Computed values

crystal  symmetry  theory  remark  volume [Å³ per atom]
W₂Nb₂Si₃Ge  Pmm2  BLYP  doubtful: it relaxed to a cell whose proportions differ from the given one's by over 8%  17